Calculated properties

The (001) surface of NiB [Cmcm] (4.5 Å film) was studied in DFT (PBEsol), where its surface energy per unit area equals 2.80 J/m².